Q: What does HSE06 give for the (100) surface of HfRu2Si2 [I4/mmm] (8.1 Å film)?
A: The calculated energy band gap is 0.0 eV.

Q: What does PBEsol+DMFT give for the TiMn2Sb (110) surface [Fm-3m] (t_film = 8.5 Å)?
A: The calculated energy band gap is 0.0 eV.

Task: estimate the rev-vdW-DF2 result for the BaYZn2Ge2 (11-20) surface [P-3m1] (t_film = 8.5 Å).
Answer: calculated energy band gap 0.0 eV

Q: What does r2SCAN give for BaTiAs2O8 [P-3]?
A: The calculated energy band gap is 3.3 eV.

Q: What does HSE06 give for the Nb3W2Mo2 (10-11) surface [R-3m] (t_film = 7.7 Å)?
A: The calculated energy band gap is 0.0 eV.

Q: What does HSE06 give for the (110) surface of NiCu3 [P4/mmm] (5.3 Å film)?
A: The calculated energy band gap is 0.0 eV.
Experiment gives bulk Cu0.75Ni0.25 (alloy, Fm-3m) a band gap of 0 eV (metallic, no gap).

Q: What does HSE06+D3(BJ) give for a two-dimensional (2D) nanosheet of VPt2SSe5 [Cm] (2-layer-thick film)?
A: The calculated energy band gap is 0.8 eV.

Task: estimate the HISS result for the EuGa (001) surface [C2/m] (t_film = 15.7 Å).
Answer: calculated energy band gap 0.0 eV

Task: estimate the PBEsol result for Rb2CoF6 [Fm-3m].
Answer: calculated energy band gap 0.0 eV

Q: What does rev-vdW-DF2 give for CuAgMoTe4 [P222] (remark: doubtful: the gap is so narrow that the bands may be crossed or inverted)?
A: The calculated energy band gap is 0.0 eV.

Q: What does HSE06 give for a (10-10)-cut slab of HfZr2C3 (≈11-Å-thick layer, film plane {211} in the underlying cubic frame, outermost C exchanged for Si)?
A: The calculated energy band gap is 0.0 eV.

Q: What does HSE06 give for the BaRh2In5 (010) surface [Immm] (t_film = 11.7 Å)?
A: The calculated energy band gap is 0.0 eV.

Task: estimate the MS1 result for the CaY2Se4 (110) surface [Imma] (t_film = 14.5 Å).
Answer: calculated energy band gap 2.0 eV

Q: What does HSE06 give for a (001)-oriented surface of cadmium hexafluorozirconate (CdZrF6) [Fm-3m] (t_film = 12.7 Å)?
A: The calculated energy band gap is 7.5 eV.

Q: What does optPBE-vdW give for the Cs2VOF5 (100) surface [I4mm] (t_film = 12.4 Å)?
A: The calculated energy band gap is 2.6 eV.

Task: estimate the HSE06 result for the YHfCu4 (101) surface [P4/mmm] (t_film = 9.3 Å).
Answer: calculated energy band gap 0.0 eV